When monoclinic Bi3BrSe4 (C2/m) is calculated with r²SCAN+rVV10, the formation energy is -0.5 eV per atom.
When monoclinic N5OZr6 (C2/m) is calculated with DFT-r2SCAN, the formation energy is -2.1 eV per atom.
We ran r²SCAN+U on trigonal MoO6Sc2 (P321) and found that its formation energy is -3.0 eV per atom.
We ran r²SCAN0 on weberite-type Dy3O7Ta (C2221) and found that its formation energy is -3.8 eV per atom.
When orthorhombic Ca3In4O9 (Cmm2) is calculated with DFT-r2SCAN, the formation energy is -2.2 eV per atom.
When monoclinic ordered As2Se1.5S1.5 (P21/m) is calculated with r²SCAN+rVV10, the formation energy is -0.1 eV per atom.
When trigonal Ba3O9TiWZn (P3m1) is calculated with r²SCANh, the formation energy is -2.9 eV per atom.
When tetragonal GeHfSe (P4/nmm) is calculated with DFT-r2SCAN, the formation energy is -1.1 eV per atom.
We ran r²SCAN+U on SrMn(SeO3)2 (P21/c) and found that its formation energy is -1.8 eV per atom.
When orthorhombic Cd3O7Zr2 (Cmc21) is calculated with r²SCAN+rVV10, the formation energy is -2.5 eV per atom.
We ran vdW-DF-cx on Y3Te4 (R3m) and found that its formation energy is -1.4 eV per atom.
We ran DFT-r2SCAN on MnRh4 (I4/m) and found that its formation energy is -0.2 eV per atom.
When cubic B6Fe20Mn3 (Fm-3m) is calculated with DFT-r2SCAN, the formation energy is -0.1 eV per atom.
When orthorhombic GaLa2Pt (Amm2) is calculated with DFT-r2SCAN, the formation energy is -0.9 eV per atom.
When tetragonal Fe2GeRh5 (P4/mmm) is calculated with DFT-r2SCAN, the formation energy is -0.2 eV per atom.
When tetragonal CaNi5Si2 (I4/mmm) is calculated with DFT-r2SCAN, the formation energy is -0.3 eV per atom.
When orthorhombic C2FeHo (Amm2) is calculated with DFT-r2SCAN, the formation energy is -0.3 eV per atom.
When Pd7AuAs2 (I4/mmm) is calculated with DFT-r2SCAN, the formation energy is -0.3 eV per atom.
When Al3Mn (phase not stated) is measured, the formation enthalpy is -15.3 kcal/mol (298 K). When tetragonal Al3Mn (I4/mmm) is calculated with r²SCAN+rVV10, the formation energy is -0.2 eV per atom.
When monoclinic CdMg2Se3 (Cc) is calculated with r²SCAN+rVV10, the formation energy is -1.2 eV per atom.
We ran r²SCANh on thortveitite-type In2O7Si2 and found that its formation energy is -2.5 eV per atom.
We ran r²SCAN+rVV10 on monoclinic Dy2MgO6Ti (P21/c) and found that its formation energy is -3.7 eV per atom.
When triclinic CaO10Ta4 (P1) is calculated with DFT-r2SCAN, the formation energy is -3.0 eV per atom.
We ran HSEsol on Ba2ZnO2I2 (C2/m) and found that its formation energy is -2.1 eV per atom.
When orthorhombic Pt2Sn2Sr3 (Pbcm) is calculated with DFT-r2SCAN, the formation energy is -0.9 eV per atom.
When tetragonal Hg6Th (P4/mmm) is calculated with DFT-r2SCAN, the formation energy is -0.2 eV per atom.
When cubic Ba2NiO6Re (Fm-3m) is calculated with DFT-r2SCAN, the formation energy is -2.3 eV per atom.
We ran DFT-r2SCAN on gamma-Ga (Cmcm) and found that its formation energy is 0.1 eV per atom.
We ran r²SCANh on FeVMoO7 (P-1) and found that its formation energy is -2.2 eV per atom.
We ran DFT-HSE06 on monoclinic CdS4Sb2 (C2/m) and found that its formation energy is -0.4 eV per atom.
When tetragonal CdMgP4Sn2 (I-4) is calculated with DFT-r2SCAN, the formation energy is -0.3 eV per atom.
When cubic Cu23Sn6 (Fm-3m) is calculated with DFT-r2SCAN, the formation energy is 0.1 eV per atom.